Calculated properties

amorphous In-Ga-Zn oxide (In:Ga:Zn = 5:1:3), Zn atom (neighbours O at 1.92, 1.97, 1.98 and 2.17 Å; nearest metal In at 2.91 Å), defect-free, quenched sample 4; LAK ΔSCF on r²SCAN geometries (remark: not checked against measurements; a learned potential made the glass); Zn 2p core-level shift (CLS) from the mean Zn binding energy in the pristine film 0.58 eV
non-crystalline Ga-Zn oxide of metal composition Ga:Zn = 1:2, Zn atom (neighbours O at 1.91, 1.92 and 1.95 Å; H at 1.66 Å; nearest metal Zn at 2.81 Å; 1.66 Å from the defect) at an O vacancy holding two H (charge 0; as two H on metals; the missing O was bonded to 2 Ga and 1 Zn; nearest metals Ga at 1.8 Å, Zn at 2.0 Å, Zn at 2.5 Å, Zn at 2.6 Å and Zn at 3.5 Å); r²SCAN ΔSCF (remark: not checked against measurements; a learned potential made the glass; includes a lasting rearrangement of the glass); Zn 2p core-level shift (CLS) from the mean Zn binding energy in the pristine film -0.30 eV
amorphous InGaZnO4 generated with a cooling rate of 270 K/ps, Zn atom (with a share of the trapped electrons; neighbours O at 1.89 and 1.94 Å; nearest metal Ga at 2.54 Å; 1.62 Å from the defect) at an O vacancy (charge 0; the missing O was bonded to 2 Ga and 1 Zn; nearest metals Zn at 1.6 Å, Ga at 1.8 Å, Ga at 1.8 Å, Zn at 3.2 Å and In at 3.4 Å); r²SCAN ΔSCF (remark: not checked against measurements; a learned potential made the glass); Zn 2p core-level shift (CLS) from the mean Zn binding energy in the pristine film 0.93 eV
amorphous oxide with a metal composition of In:Ga:Zn = 1:1:4, Zn atom (neighbours O at 1.95, 1.96 and 1.98 Å; H at 1.70 Å; nearest metal Zn at 2.86 Å; 1.7 Å from the defect) at an O vacancy holding one H (charge +1; as H on metal; the missing O was bonded to 4 Zn; nearest metals Zn at 1.9 Å, Zn at 2.1 Å, Zn at 2.4 Å, Zn at 2.8 Å and Zn at 2.9 Å); HSE06 ΔSCF on r²SCAN geometries (remark: not checked against measurements; a learned potential made the glass; without the cell's charged background, about 0.2 eV higher per unit of positive charge); Zn 2p core-level shift (CLS) from the mean Zn binding energy in the pristine film 0.13 eV